r²SCAN+rVV10 on r²SCAN geometries predicts that an extra Mo atom in amorphous HfSiO4 (charge 0, mean over cells' lowest sites) (remark: not checked against measurements; a learned potential made the glass; charge or spin leaves the guest in some cells) has an E_sol vs. bulk Mo of 3.56 eV and an E_sol vs. isolated Mo atom of -2.43 eV. r²SCAN+rVV10 predicts that antipolar o-ZrO2 (Pbca) with 3.12% Ba cation substitution compensated by 1.56% vacancies on the O sublattice (polar-phase (001) in-plane lattice, ε_∥ = -3%, this phase in its lowest-energy epitaxial orientation, single quasirandom Zr31BaO63 supercell) (remark: not checked against measurements) has an energy difference from the polar Pca2_1 film, E − E_film(Pca2_1) of -84.2 meV per formula unit. LAK + Boltzmann transport with a constant mean free path predicts that Sc5Pt9Si7 [P-6] (cell and coordinates from the r²SCAN meta-GGA) (remark: not checked against measurements) has a three-axis-averaged transverse orbital Δρ/ρ(0) at Bℓ = 100 T nm (ℓ the mean free path) of 1.2 %, a three-axis-averaged transverse orbital Δρ/ρ(0) at Bℓ = 1000 T nm (ℓ the mean free path) of 52 %, a longitudinal orbital MR ratio [ρ(B) − ρ(0)]/ρ(0) at Bℓ = 100 T nm, three-axis mean of 0.63 % and a longitudinal orbital MR ratio [ρ(B) − ρ(0)]/ρ(0) at Bℓ = 1000 T nm, three-axis mean of 24 %. RPBE//r²SCAN+rVV10 gives the reaction ZrCl4* → Zr vacancy + ZrCl4(g) at a top Zr atom (originally bonded to 6 F) on amorphous ZrF4 (lateral cell area of 1.39 nm²) (remark: not checked against measurements; a state may be metastable; one site of one small amorphous model) a desorption energy of the volatile etch product of -0.73 eV.